Relaxed structures from a DFT study of the etch step (*O)3SiF + HF(g) + HF(g) → (*O)2SiF2 + *OH + HF(g) (HF breaking the Si-O back bond, with a second HF as the proton's relay) on α-cristobalite SiO2(101) with 4.9 NH2 per nm²

They can include metastable forms, forms that only their symmetry keeps from distorting, and reference structures, such as a clean host or a free molecule. Many lattices were held, and may come from another functional. Learned potentials proposed many of the starting structures, and made any amorphous part.

A slab (2 F, 23 H, 7 N, 56 O and 32 Si atoms), relaxed in r2SCAN+rVV10 with the first 40 atoms held:
120
Lattice="12.8567 0 0 -2.0524 12.6918 0 0 0 25" pbc="T T F"
H 7.08 2.814 6
H 3.353 5.987 6
H -0.375 9.16 6
H 8.755 12.333 6
H 1.73 0.184 6.474
H 10.859 3.357 6.474
H 7.132 6.53 6.474
H 3.405 9.703 6.474
O 5.86 1.102 7.332
O 2.133 4.275 7.332
O 11.262 7.448 7.332
O 7.535 10.621 7.332
Si 6.589 2.542 7.355
Si 2.862 5.715 7.355
Si -0.866 8.888 7.355
Si 8.264 12.061 7.355
Si 2.254 0.295 7.843
O 9.267 0.518 7.774
Si 11.383 3.467 7.843
O 5.539 3.691 7.774
Si 7.656 6.64 7.843
O 1.812 6.864 7.774
Si 3.929 9.813 7.843
O 10.941 10.037 7.774
O 0 2.816 7.898
O 9.129 5.989 7.898
O 5.402 9.162 7.898
O 1.675 12.335 7.898
Si 5.232 0.017 8.345
O 2.383 1.84 8.29
Si 1.505 3.19 8.345
O 11.512 5.013 8.29
Si 10.634 6.363 8.345
O 7.785 8.186 8.29
Si 6.907 9.536 8.345
O 4.058 11.358 8.29
O 7.806 2.577 8.414
O 4.078 5.75 8.414
O 0.351 8.923 8.414
O 9.481 12.096 8.414
Si 9.104 1.719 8.849
O 10.408 2.673 8.865
Si 5.377 4.892 8.852
O 6.681 5.846 8.866
Si 1.648 8.065 8.853
O 2.955 9.024 8.876
Si 10.778 11.238 8.85
O -0.77 12.189 8.867
O 5.279 0.639 9.836
O 1.54 3.824 9.825
O 10.669 7.001 9.823
O 6.92 10.161 9.83
O 8.9 1.142 10.342
O 5.172 4.315 10.347
O 10.567 10.669 10.345
O 1.44 7.501 10.353
Si 4.654 0.439 11.305
O 0.13 2.176 11.312
Si 0.918 3.589 11.292
O 9.236 5.391 11.326
Si 10.053 6.788 11.295
O 5.684 8.337 11.275
Si 6.329 9.829 11.294
H 4.274 10.672 11.389
O 1.976 11.641 11.38
O 3.526 1.56 11.583
O -0.099 4.797 11.623
O 9.053 8.009 11.625
O 5.157 10.879 11.717
Si 9.481 1.352 11.835
Si -1.702 10.849 11.843
Si 5.732 4.413 11.862
O 3.491 7.008 11.944
Si 2.013 7.65 11.86
O -0.217 10.218 11.913
O 10.929 0.663 11.984
O 7.218 3.786 11.959
O 9.629 2.918 12.22
O 2.127 9.2 12.32
O -1.596 12.404 12.274
O 5.814 0.629 12.411
Si 12.452 1.08 12.379
O 2.11 3.598 12.386
Si 8.726 4.258 12.364
O 5.816 5.938 12.39
O 11.254 6.788 12.376
Si 5.023 7.346 12.376
O 7.52 9.977 12.37
Si 1.286 10.588 12.417
Si 3.391 2.68 12.768
O 4.737 3.579 12.824
Si -0.3 5.913 12.788
Si 8.842 9.126 12.789
O 8.471 0.629 12.869
O 1.018 6.86 12.866
O 10.16 10.073 12.863
Si 6.997 0.52 13.468
N -0.185 1.736 13.939
N 8.915 4.882 13.94
N 5.211 8.07 13.913
H 4.929 9.041 14.004
N 1.405 11.249 13.964
H -0.371 2.729 14.068
H 8.718 5.871 14.08
H 1.3 12.249 14.108
N 3.172 1.919 14.274
N -0.558 5.163 14.296
N 8.591 8.379 14.299
F 4.831 11.918 14.36
F 6.809 1.719 14.495
H 2.207 1.818 14.572
H 11.321 5.054 14.553
H 7.617 8.298 14.576
H 12.312 1.213 14.726
H 8.532 4.341 14.705
H 4.881 7.55 14.715
H 1.151 10.725 14.786
H 3.78 2.176 15.038
H 0.001 5.447 15.086
H 9.174 8.642 15.079

A slab (2 F, 23 H, 7 N, 56 O and 32 Si atoms), relaxed in r2SCAN+rVV10 with the first 40 atoms held:
120
Lattice="12.8567 0 0 -2.0524 12.6918 0 0 0 25" pbc="T T F"
H 7.08 2.814 6
H 3.353 5.987 6
H -0.375 9.16 6
H 8.755 12.333 6
H 1.73 0.184 6.474
H 10.859 3.357 6.474
H 7.132 6.53 6.474
H 3.405 9.703 6.474
O 5.86 1.102 7.332
O 2.133 4.275 7.332
O 11.262 7.448 7.332
O 7.535 10.621 7.332
Si 6.589 2.542 7.355
Si 2.862 5.715 7.355
Si -0.866 8.888 7.355
Si 8.264 12.061 7.355
Si 2.254 0.295 7.843
O 9.267 0.518 7.774
Si 11.383 3.467 7.843
O 5.539 3.691 7.774
Si 7.656 6.64 7.843
O 1.812 6.864 7.774
Si 3.929 9.813 7.843
O 10.941 10.037 7.774
O 0 2.816 7.898
O 9.129 5.989 7.898
O 5.402 9.162 7.898
O 1.675 12.335 7.898
Si 5.232 0.017 8.345
O 2.383 1.84 8.29
Si 1.505 3.19 8.345
O 11.512 5.013 8.29
Si 10.634 6.363 8.345
O 7.785 8.186 8.29
Si 6.907 9.536 8.345
O 4.058 11.358 8.29
O 7.806 2.577 8.414
O 4.078 5.75 8.414
O 0.351 8.923 8.414
O 9.481 12.096 8.414
Si 9.104 1.72 8.849
O 10.408 2.673 8.866
Si 5.377 4.892 8.851
O 6.682 5.845 8.866
Si 1.648 8.065 8.854
O 2.956 9.023 8.876
Si 10.779 11.239 8.851
O -0.77 12.19 8.867
O 5.275 0.65 9.832
O 1.535 3.821 9.826
O 10.669 6.998 9.824
O 6.918 10.154 9.834
O 8.897 1.143 10.343
O 5.17 4.312 10.345
O 10.573 10.676 10.349
O 1.443 7.504 10.354
Si 4.64 0.407 11.291
O 0.116 2.174 11.311
Si 0.915 3.581 11.293
O 9.248 5.376 11.328
Si 10.059 6.778 11.298
O 5.714 8.298 11.27
Si 6.336 9.801 11.297
H 4.283 10.66 11.344
O 1.991 11.595 11.313
O 3.502 1.51 11.6
O -0.095 4.791 11.635
O 9.054 7.995 11.631
O 5.15 10.829 11.735
Si 9.474 1.34 11.838
Si -1.702 10.858 11.85
O 7.221 3.773 11.949
Si 5.73 4.388 11.861
O 3.501 6.994 11.936
Si 2.025 7.642 11.859
O -0.208 10.253 11.927
O 10.922 0.652 11.987
O 9.622 2.902 12.238
O 2.157 9.193 12.317
O -1.602 12.41 12.293
O 5.802 0.592 12.398
Si 12.44 1.083 12.386
O 2.112 3.576 12.381
Si 8.726 4.249 12.366
O 5.807 5.906 12.411
O 11.262 6.787 12.376
Si 5.032 7.323 12.374
O 7.52 9.956 12.38
Si 1.307 10.575 12.401
Si 3.383 2.648 12.77
O 4.742 3.529 12.808
Si -0.292 5.914 12.794
Si 8.85 9.115 12.794
O 8.46 0.602 12.863
O 1.03 6.856 12.865
O 10.163 10.067 12.858
Si 6.984 0.504 13.455
N -0.205 1.748 13.941
N 8.905 4.88 13.939
N 5.217 8.063 13.904
H 4.981 9.047 13.973
N 1.38 11.184 13.979
H -0.392 2.741 14.071
H 8.708 5.869 14.075
H 1.134 12.158 14.135
N 3.155 1.919 14.289
N -0.551 5.174 14.306
N 8.61 8.375 14.308
F 4.791 11.902 14.354
F 6.795 1.702 14.48
H 2.201 10.955 14.523
H 2.191 1.84 14.597
H 11.329 5.069 14.566
H 7.644 8.3 14.609
H 12.313 1.223 14.736
H 8.526 4.342 14.707
H 4.855 7.571 14.71
H 3.778 2.16 15.045
H 0.008 5.465 15.094
H 9.224 8.608 15.073

A slab (2 F, 23 H, 7 N, 56 O and 32 Si atoms), relaxed in r2SCAN+rVV10 with the first 40 atoms held:
120
Lattice="12.8567 0 0 -2.0524 12.6918 0 0 0 25" pbc="T T F"
H 7.08 2.814 6
H 3.353 5.987 6
H -0.375 9.16 6
H 8.755 12.333 6
H 1.73 0.184 6.474
H 10.859 3.357 6.474
H 7.132 6.53 6.474
H 3.405 9.703 6.474
O 5.86 1.102 7.332
O 2.133 4.275 7.332
O 11.262 7.448 7.332
O 7.535 10.621 7.332
Si 6.589 2.542 7.355
Si 2.862 5.715 7.355
Si -0.866 8.888 7.355
Si 8.264 12.061 7.355
Si 2.254 0.294 7.843
O 9.266 0.518 7.774
Si 11.383 3.467 7.843
O 5.539 3.691 7.774
Si 7.656 6.64 7.843
O 1.812 6.864 7.774
Si 3.929 9.813 7.843
O 10.942 10.037 7.774
O 0 2.816 7.898
O 9.129 5.989 7.898
O 5.402 9.162 7.898
O 1.675 12.335 7.898
Si 5.232 0.017 8.345
O 2.383 1.84 8.29
Si 1.505 3.19 8.345
O 11.512 5.013 8.29
Si 10.634 6.363 8.345
O 7.785 8.186 8.29
Si 6.907 9.536 8.345
O 4.058 11.358 8.29
O 7.806 2.577 8.414
O 4.078 5.75 8.414
O 0.351 8.923 8.414
O 9.48 12.096 8.414
Si 9.104 1.719 8.85
O 10.409 2.673 8.866
Si 5.377 4.893 8.852
O 6.682 5.846 8.867
Si 1.648 8.065 8.853
O 2.956 9.024 8.877
Si 10.778 11.239 8.85
O -0.77 12.189 8.868
O 5.28 0.641 9.835
O 1.54 3.824 9.826
O 10.67 7 9.824
O 6.921 10.161 9.831
O 8.899 1.142 10.343
O 5.173 4.317 10.348
O 10.565 10.67 10.345
O 1.439 7.5 10.352
Si 4.656 0.438 11.304
O 0.13 2.176 11.313
Si 0.919 3.588 11.292
O 9.238 5.389 11.328
Si 10.056 6.786 11.297
O 5.689 8.334 11.274
Si 6.332 9.827 11.295
H 4.274 10.664 11.398
O 1.977 11.64 11.374
O 3.528 1.558 11.587
O -0.097 4.796 11.625
O 9.055 8.007 11.628
O 5.159 10.873 11.721
Si 9.482 1.35 11.835
Si -1.7 10.85 11.841
Si 5.733 4.412 11.864
O 3.494 7.007 11.939
Si 2.015 7.649 11.857
O -0.213 10.22 11.907
O 10.93 0.661 11.981
O 7.22 3.787 11.96
O 9.63 2.915 12.223
O 2.132 9.199 12.318
O -1.593 12.404 12.276
O 5.818 0.624 12.409
Si 12.452 1.079 12.379
O 2.11 3.597 12.387
Si 8.728 4.256 12.365
O 5.816 5.937 12.395
O 11.256 6.787 12.379
Si 5.024 7.345 12.375
O 7.523 9.974 12.371
Si 1.29 10.587 12.411
Si 3.391 2.678 12.77
O 4.738 3.576 12.825
Si -0.296 5.913 12.79
Si 8.846 9.126 12.79
O 8.474 0.624 12.87
O 1.022 6.859 12.865
O 10.166 10.071 12.862
Si 7 0.513 13.467
N -0.19 1.736 13.939
N 8.917 4.88 13.941
N 5.205 8.072 13.911
H 4.919 9.041 14.003
N 1.414 11.244 13.959
H -0.385 2.727 14.069
H 8.71 5.867 14.083
H 1.289 12.241 14.113
N 3.169 1.925 14.279
N -0.553 5.169 14.3
N 8.597 8.386 14.304
F 4.834 11.91 14.357
F 6.809 1.71 14.496
H 2.204 1.831 14.582
H 11.33 5.07 14.573
H 7.627 8.314 14.593
H 12.313 1.209 14.726
H 8.539 4.334 14.705
H 4.88 7.55 14.714
H 1.202 10.707 14.784
H 3.787 2.166 15.039
H 0.03 5.425 15.082
H 9.198 8.632 15.076

A slab (2 F, 23 H, 7 N, 56 O and 32 Si atoms), relaxed in r2SCAN+rVV10 with the first 40 atoms held:
120
Lattice="12.8567 0 0 -2.0524 12.6918 0 0 0 25" pbc="T T F"
H 7.08 2.814 6
H 3.353 5.987 6
H -0.375 9.16 6
H 8.755 12.333 6
H 1.73 0.184 6.474
H 10.859 3.357 6.474
H 7.132 6.53 6.474
H 3.405 9.703 6.474
O 5.86 1.102 7.332
O 2.133 4.275 7.332
O 11.262 7.448 7.332
O 7.535 10.621 7.332
Si 6.589 2.542 7.355
Si 2.862 5.715 7.355
Si -0.866 8.888 7.355
Si 8.264 12.061 7.355
Si 2.254 0.295 7.843
O 9.267 0.518 7.774
Si 11.383 3.467 7.843
O 5.539 3.691 7.774
Si 7.656 6.64 7.843
O 1.812 6.864 7.774
Si 3.929 9.813 7.843
O 10.941 10.037 7.774
O 0 2.816 7.898
O 9.129 5.989 7.898
O 5.402 9.162 7.898
O 1.675 12.335 7.898
Si 5.232 0.017 8.345
O 2.383 1.84 8.29
Si 1.505 3.19 8.345
O 11.512 5.013 8.29
Si 10.634 6.363 8.345
O 7.785 8.186 8.29
Si 6.907 9.536 8.345
O 4.058 11.358 8.29
O 7.806 2.577 8.414
O 4.078 5.75 8.414
O 0.351 8.923 8.414
O 9.481 12.096 8.414
Si 9.111 1.724 8.835
Si 5.378 4.894 8.845
O 10.409 2.68 8.859
O 6.679 5.851 8.866
Si 1.646 8.061 8.852
O 2.954 9.017 8.868
Si 10.771 11.238 8.852
O -0.771 12.182 8.87
O 1.542 3.812 9.827
O 10.722 7.025 9.807
O 6.921 10.146 9.848
O 5.271 0.597 9.868
O 8.953 1.14 10.327
O 5.192 4.295 10.333
O 1.436 7.448 10.33
O 10.467 10.713 10.35
Si 4.635 0.359 11.339
O 0.139 2.168 11.341
Si 0.929 3.581 11.296
O 9.121 5.553 11.257
Si 10.078 6.854 11.265
O 1.843 11.62 11.345
O 5.534 8.559 11.42
Si 6.387 9.932 11.35
O -0.108 4.772 11.615
O 9.151 8.126 11.576
O 3.656 1.587 11.692
Si 9.512 1.531 11.791
Si 5.759 4.471 11.836
Si 1.985 7.623 11.843
O -0.313 10.208 11.801
Si 11.085 10.874 11.834
O 5.472 11.205 11.764
O 9.758 3.123 11.96
O 7.244 3.819 11.977
O 3.479 7.017 11.958
O 10.88 0.745 12.11
O 5.87 6.032 12.249
Si 8.762 4.362 12.278
O 2.029 9.175 12.258
O -1.64 12.417 12.302
Si 12.44 1.111 12.436
O 2.136 3.613 12.37
O 11.239 6.75 12.38
Si 4.993 7.389 12.406
O 7.564 9.946 12.445
Si 1.166 10.534 12.365
O 5.789 0.329 12.519
H 7.565 1.681 12.744
Si 3.435 2.754 12.819
O 4.774 3.679 12.84
Si -0.307 5.88 12.786
Si 8.897 9.121 12.828
O 8.349 1.125 12.859
O 1.011 6.818 12.854
O 10.164 10.121 12.934
Si 4.693 11.815 13.015
F 3.737 10.64 13.545
N 8.998 4.917 13.873
N -0.146 1.767 13.987
N 5.194 7.909 14.021
N 0.995 11.065 13.967
H -0.28 2.772 14.103
H 8.802 5.901 14.053
H 0.288 11.762 14.155
N -0.554 5.126 14.293
N 8.654 8.279 14.287
H 4.708 8.759 14.281
N 3.129 2.208 14.387
F 5.45 12.058 14.376
H 2.179 1.903 14.574
H 8.654 4.347 14.633
H 11.328 5.021 14.557
H 7.692 8.243 14.608
H 1.805 11.195 14.551
H 5.041 7.206 14.733
H 12.308 1.279 14.776
H 3.814 1.679 14.903
H 0.018 5.406 15.076
H 9.297 8.42 15.052

A slab (3 F, 24 H, 7 N, 56 O and 32 Si atoms), relaxed in r2SCAN+rVV10 with the first 40 atoms held:
122
Lattice="12.8567 0 0 -2.0524 12.6918 0 0 0 25" pbc="T T F"
H 7.08 2.814 6
H 3.353 5.987 6
H -0.375 9.16 6
H 8.755 12.333 6
H 1.73 0.184 6.474
H 10.859 3.357 6.474
H 7.132 6.53 6.474
H 3.405 9.703 6.474
O 5.86 1.102 7.332
O 2.133 4.275 7.332
O 11.262 7.448 7.332
O 7.535 10.621 7.332
Si 6.589 2.542 7.355
Si 2.862 5.715 7.355
Si -0.866 8.888 7.355
Si 8.264 12.061 7.355
Si 2.254 0.295 7.843
O 9.267 0.518 7.774
Si 11.383 3.467 7.843
O 5.539 3.691 7.774
Si 7.656 6.64 7.843
O 1.812 6.864 7.774
Si 3.929 9.813 7.843
O 10.941 10.037 7.774
O 0 2.816 7.898
O 9.129 5.989 7.898
O 5.402 9.162 7.898
O 1.675 12.335 7.898
Si 5.232 0.017 8.345
O 2.383 1.84 8.29
Si 1.505 3.19 8.345
O 11.512 5.013 8.29
Si 10.634 6.363 8.345
O 7.785 8.186 8.29
Si 6.907 9.536 8.345
O 4.058 11.358 8.29
O 7.806 2.577 8.414
O 4.078 5.75 8.414
O 0.351 8.923 8.414
O 9.481 12.096 8.414
Si 9.106 1.721 8.849
Si 10.778 11.239 8.85
O 10.408 2.675 8.866
Si 5.376 4.891 8.853
O 6.679 5.847 8.867
Si 1.649 8.066 8.851
O 2.955 9.02 8.868
O -0.77 12.188 8.867
O 5.295 0.65 9.827
O 1.53 3.822 9.827
O 10.662 7 9.823
O 6.929 10.158 9.836
O 8.906 1.147 10.346
O 5.169 4.31 10.348
O 10.56 10.671 10.345
O 1.441 7.517 10.357
Si 4.649 0.394 11.274
O 0.12 2.175 11.311
Si 0.92 3.581 11.301
O 9.274 5.344 11.319
Si 10.06 6.76 11.298
O 5.573 8.467 11.332
Si 6.351 9.884 11.311
O 1.845 11.648 11.255
O 3.609 1.57 11.613
O 9.035 7.958 11.647
O -0.081 4.795 11.655
O 5.299 11.064 11.688
Si 9.482 1.33 11.85
Si 5.732 4.445 11.86
Si 2.008 7.659 11.865
Si -1.74 10.848 11.853
O 10.94 0.668 11.991
O 7.214 3.82 11.972
O 3.479 7.014 11.973
O -0.259 10.199 11.952
O 9.586 2.878 12.292
O 5.825 5.993 12.326
O 2.133 9.223 12.315
Si 1.257 10.577 12.312
O -1.592 12.397 12.285
O 5.821 0.39 12.399
Si 12.464 1.086 12.406
O 2.133 3.584 12.372
Si 8.729 4.252 12.386
O 11.261 6.786 12.374
Si 5.004 7.382 12.395
O 7.527 9.927 12.41
Si 5.12 12.271 12.735
O 8.444 0.548 12.831
Si 3.418 2.692 12.784
Si -0.293 5.921 12.811
Si 8.851 9.074 12.817
O 4.744 3.626 12.852
O 1.012 6.887 12.873
O 10.137 10.056 12.856
N -0.139 1.721 13.947
N 8.936 4.912 13.94
N 1.34 11.261 13.927
N 5.218 8.028 13.959
H 1.226 12.284 13.962
H 8.773 5.907 14.081
H 4.971 8.996 14.124
H -0.368 2.687 14.157
F 4.897 11.627 14.173
N 3.166 1.898 14.272
N -0.54 5.197 14.328
N 8.644 8.336 14.335
H 2.22 11.058 14.395
H 2.189 1.812 14.543
H 11.343 5.062 14.581
H 7.684 8.251 14.648
H 8.631 4.385 14.746
H 0.293 10.778 14.732
H -0.172 1.121 14.764
H 4.939 7.464 14.751
H 3.739 2.144 15.066
H -0.004 5.526 15.117
H 9.252 8.625 15.088
F -0.521 10.469 15.331
H -1.215 11.692 15.821
F -1.612 12.521 16.111

A slab (1 F, 22 H, 7 N, 56 O and 32 Si atoms), relaxed in r2SCAN+rVV10 with the first 40 atoms held:
118
Lattice="12.8567 0 0 -2.0524 12.6918 0 0 0 25" pbc="T T F"
H 7.08 2.814 6
H 3.353 5.987 6
H -0.375 9.16 6
H 8.755 12.333 6
H 1.73 0.184 6.474
H 10.859 3.357 6.474
H 7.132 6.53 6.474
H 3.405 9.703 6.474
O 5.86 1.102 7.332
O 2.133 4.275 7.332
O 11.262 7.448 7.332
O 7.535 10.621 7.332
Si 6.589 2.542 7.355
Si 2.862 5.715 7.355
Si -0.866 8.888 7.355
Si 8.264 12.061 7.355
Si 2.254 0.295 7.843
O 9.267 0.518 7.774
Si 11.383 3.467 7.843
O 5.539 3.691 7.774
Si 7.656 6.64 7.843
O 1.812 6.864 7.774
Si 3.929 9.813 7.843
O 10.941 10.037 7.774
O 0 2.816 7.898
O 9.129 5.989 7.898
O 5.402 9.162 7.898
O 1.675 12.335 7.898
Si 5.232 0.017 8.345
O 2.383 1.84 8.29
Si 1.505 3.19 8.345
O 11.512 5.013 8.29
Si 10.634 6.363 8.345
O 7.785 8.186 8.29
Si 6.907 9.536 8.345
O 4.058 11.358 8.29
O 7.806 2.577 8.414
O 4.078 5.75 8.414
O 0.351 8.923 8.414
O 9.481 12.096 8.414
Si 9.105 1.722 8.847
O 10.409 2.675 8.867
Si 5.376 4.892 8.851
O 6.681 5.847 8.868
Si 1.649 8.066 8.853
O 2.957 9.017 8.867
Si 10.779 11.238 8.852
O -0.773 12.192 8.867
O 5.273 0.651 9.829
O 1.537 3.824 9.825
O 10.673 7 9.823
O 6.933 10.164 9.833
O 8.904 1.149 10.345
O 5.174 4.313 10.347
O 10.562 10.672 10.349
O 1.441 7.506 10.354
Si 4.641 0.381 11.286
O 0.15 2.17 11.325
Si 0.937 3.584 11.299
O 9.292 5.343 11.32
Si 10.074 6.76 11.297
O 5.586 8.473 11.331
Si 6.359 9.892 11.31
O 1.838 11.643 11.261
O -0.083 4.785 11.649
O 9.048 7.957 11.642
O 3.615 1.57 11.65
O 5.311 11.067 11.698
Si 9.479 1.33 11.846
Si 5.743 4.456 11.855
Si 2.017 7.664 11.859
O -0.235 10.198 11.939
Si -1.71 10.835 11.851
O 10.94 0.668 11.985
O 7.225 3.826 11.968
O 3.488 7.005 11.958
O 9.596 2.878 12.294
O 5.845 6.004 12.319
O 2.15 9.215 12.308
O -1.599 12.388 12.295
O 5.841 0.407 12.385
Si 12.465 1.075 12.389
O 2.143 3.599 12.373
Si 8.739 4.253 12.382
O 11.272 6.785 12.378
Si 5.006 7.385 12.382
O 7.548 9.939 12.397
Si 1.279 10.584 12.372
Si 5.122 12.278 12.74
O 8.455 0.551 12.838
Si 3.433 2.712 12.797
Si -0.28 5.916 12.8
Si 8.865 9.077 12.806
O 4.759 3.647 12.856
O 1.028 6.873 12.869
O 10.163 10.043 12.866
N -0.171 1.728 13.948
N 8.945 4.912 13.94
N 1.388 11.21 13.943
N 5.209 8.032 13.952
H -0.377 2.713 14.098
H 8.766 5.906 14.071
H 4.921 8.991 14.106
H 1.185 12.193 14.102
F 4.92 11.644 14.185
N 3.17 1.996 14.317
N -0.536 5.179 14.316
N 8.626 8.335 14.32
H 2.18 10.93 14.504
H 2.196 1.904 14.586
H 11.342 5.071 14.565
H 7.656 8.256 14.61
H 12.386 1.181 14.743
H 8.602 4.388 14.734
H 4.91 7.462 14.733
H 3.756 2.246 15.098
H 0.006 5.501 15.104
H 9.22 8.604 15.09

A slab (3 F, 24 H, 7 N, 56 O and 32 Si atoms), relaxed in r2SCAN+rVV10 with the first 40 atoms held:
122
Lattice="12.8567 0 0 -2.0524 12.6918 0 0 0 25" pbc="T T F"
H 7.08 2.814 6
H 3.353 5.987 6
H -0.375 9.16 6
H 8.755 12.333 6
H 1.73 0.184 6.474
H 10.859 3.357 6.474
H 7.132 6.53 6.474
H 3.405 9.703 6.474
O 5.86 1.102 7.332
O 2.133 4.275 7.332
O 11.262 7.448 7.332
O 7.535 10.621 7.332
Si 6.589 2.542 7.355
Si 2.862 5.715 7.355
Si -0.866 8.888 7.355
Si 8.264 12.061 7.355
Si 2.254 0.295 7.843
O 9.267 0.518 7.774
Si 11.383 3.467 7.843
O 5.539 3.691 7.774
Si 7.656 6.64 7.843
O 1.812 6.864 7.774
Si 3.929 9.813 7.843
O 10.941 10.037 7.774
O 0 2.816 7.898
O 9.129 5.989 7.898
O 5.402 9.162 7.898
O 1.675 12.335 7.898
Si 5.232 0.017 8.345
O 2.383 1.84 8.29
Si 1.505 3.19 8.345
O 11.512 5.013 8.29
Si 10.634 6.363 8.345
O 7.785 8.186 8.29
Si 6.907 9.536 8.345
O 4.058 11.358 8.29
O 7.806 2.577 8.414
O 4.078 5.75 8.414
O 0.351 8.923 8.414
O 9.481 12.096 8.414
Si 9.103 1.72 8.846
Si 5.373 4.889 8.847
Si 10.78 11.241 8.847
O 10.409 2.672 8.865
O 6.679 5.846 8.869
Si 1.653 8.066 8.852
O 2.956 9.022 8.866
O -0.771 12.191 8.868
O 5.286 0.647 9.83
O 1.536 3.826 9.828
O 10.66 6.993 9.836
O 6.926 10.173 9.829
O 8.899 1.118 10.329
O 5.143 4.286 10.326
O 10.568 10.673 10.347
O 1.48 7.493 10.351
Si 4.68 0.399 11.301
O 0.19 2.15 11.319
Si 0.964 3.572 11.314
O 9.381 5.244 11.309
Si 10.104 6.68 11.318
O 5.608 8.47 11.335
Si 6.348 9.9 11.303
O 1.866 11.669 11.306
O 3.652 1.585 11.657
O -0.047 4.759 11.717
O 9.038 7.846 11.726
O 5.309 11.059 11.724
Si 9.507 1.303 11.818
Si 5.762 4.422 11.813
Si -1.663 10.84 11.831
O 10.97 0.629 11.913
O 7.229 3.757 11.863
Si 2.047 7.661 11.86
O -0.202 10.179 11.904
O 3.526 7.022 11.996
O 9.635 2.848 12.241
O 5.897 5.977 12.236
O 2.161 9.213 12.301
O -1.57 12.38 12.307
O 5.887 0.433 12.389
Si 12.472 1.061 12.371
O 2.174 3.591 12.385
Si 8.716 4.188 12.359
O 11.287 6.763 12.41
Si 5.066 7.351 12.382
O 7.588 9.959 12.351
Si 1.305 10.588 12.381
Si 8.897 9.1 12.711
O 8.509 0.518 12.829
Si 3.469 2.716 12.813
Si -0.257 5.91 12.849
O 10.199 10.024 12.837
Si 5.148 12.282 12.765
O 4.791 3.656 12.858
O 1.049 6.876 12.852
N -0.235 1.727 13.933
N 8.625 4.86 13.888
N 1.447 11.251 13.921
N 5.394 7.929 13.96
H 12.26 2.67 14.063
H 1.324 12.24 14.103
H 4.979 8.811 14.241
F 4.971 11.665 14.213
N 3.214 2.001 14.332
N -0.57 5.243 14.376
H 9.377 5.344 14.365
H 7.654 8.042 14.388
N 8.588 8.481 14.356
H 7.843 4.721 14.508
H 2.248 1.918 14.628
H 12.338 1.153 14.717
H 5.327 7.267 14.723
H 9.311 7.723 14.782
H 1.416 10.696 14.76
H 0.218 4.976 14.949
H 11.59 5.733 14.938
H 8.555 9.24 15.037
H 3.829 2.212 15.103
F 9.991 6.782 15.486
H 8.713 6.503 16.113
F 7.766 6.438 16.354

A slab (1 F, 22 H, 7 N, 56 O and 32 Si atoms), relaxed in r2SCAN+rVV10 with the first 40 atoms held:
118
Lattice="12.8567 0 0 -2.0524 12.6918 0 0 0 25" pbc="T T F"
H 7.08 2.814 6
H 3.353 5.987 6
H -0.375 9.16 6
H 8.755 12.333 6
H 1.73 0.184 6.474
H 10.859 3.357 6.474
H 7.132 6.53 6.474
H 3.405 9.703 6.474
O 5.86 1.102 7.332
O 2.133 4.275 7.332
O 11.262 7.448 7.332
O 7.535 10.621 7.332
Si 6.589 2.542 7.355
Si 2.862 5.715 7.355
Si -0.866 8.888 7.355
Si 8.264 12.061 7.355
Si 2.254 0.295 7.843
O 9.267 0.518 7.774
Si 11.383 3.467 7.843
O 5.539 3.691 7.774
Si 7.656 6.64 7.843
O 1.812 6.864 7.774
Si 3.929 9.813 7.843
O 10.941 10.037 7.774
O 0 2.816 7.898
O 9.129 5.989 7.898
O 5.402 9.162 7.898
O 1.675 12.335 7.898
Si 5.232 0.017 8.345
O 2.383 1.84 8.29
Si 1.505 3.19 8.345
O 11.512 5.013 8.29
Si 10.634 6.363 8.345
O 7.785 8.186 8.29
Si 6.907 9.536 8.345
O 4.058 11.358 8.29
O 7.806 2.577 8.414
O 4.078 5.75 8.414
O 0.351 8.923 8.414
O 9.481 12.096 8.414
Si 9.106 1.722 8.847
O 10.409 2.675 8.867
Si 5.376 4.892 8.852
O 6.681 5.848 8.868
Si 1.648 8.066 8.852
O 2.956 9.018 8.868
Si 10.778 11.237 8.852
O -0.773 12.19 8.867
O 5.277 0.641 9.833
O 1.546 3.823 9.825
O 10.675 7.002 9.823
O 6.925 10.172 9.829
O 8.906 1.151 10.345
O 5.176 4.319 10.35
O 1.435 7.498 10.349
O 10.556 10.669 10.348
Si 4.658 0.404 11.301
O 0.171 2.16 11.322
Si 0.944 3.582 11.298
O 9.283 5.347 11.31
Si 10.071 6.76 11.294
O 5.571 8.498 11.335
Si 6.353 9.912 11.309
O 1.838 11.676 11.321
O 3.641 1.608 11.642
O -0.084 4.779 11.637
O 9.047 7.958 11.642
O 5.316 11.094 11.702
Si 9.488 1.339 11.843
Si -1.707 10.828 11.847
Si 5.745 4.476 11.857
Si 2.006 7.66 11.855
O -0.236 10.175 11.922
O 10.949 0.675 11.976
O 7.221 3.835 11.978
O 3.483 7.012 11.951
O 9.603 2.89 12.282
O 5.852 6.029 12.305
O 2.12 9.207 12.313
O -1.595 12.38 12.292
O 5.859 0.437 12.396
Si 12.474 1.07 12.385
O 2.141 3.607 12.384
Si 8.74 4.259 12.379
O 11.265 6.773 12.382
Si 4.998 7.401 12.38
O 7.557 9.955 12.38
Si 1.268 10.589 12.385
O 8.47 0.568 12.843
Si 3.443 2.734 12.8
Si -0.285 5.903 12.794
Si 8.861 9.083 12.799
Si 5.133 12.296 12.756
O 4.756 3.686 12.867
O 1.023 6.859 12.866
O 10.168 10.038 12.87
N -0.169 1.727 13.945
N 8.951 4.918 13.938
N 1.423 11.257 13.927
N 5.192 8.037 13.957
H -0.368 2.718 14.073
H 8.773 5.913 14.069
H 4.845 8.975 14.125
H 1.316 12.253 14.088
F 4.958 11.667 14.2
N 3.196 1.996 14.312
N -0.54 5.159 14.306
N 8.603 8.339 14.312
H 2.227 1.886 14.593
H 11.343 5.074 14.58
H 7.625 8.254 14.572
H 12.336 1.199 14.732
H 8.599 4.396 14.729
H 4.92 7.44 14.727
H 1.283 10.718 14.765
H 3.795 2.225 15.09
H 0.046 5.416 15.085
H 9.158 8.65 15.096
